{"formula": "Co4RuAl", "sg": "C2/m", "xc": "r2SCAN", "density [g/cm³]": 8.40, "energy above competing phases [meV/atom]": 142, "cohesive energy [eV/atom]": 4.88, "states at Fermi level [per eV per atom]": 0.79}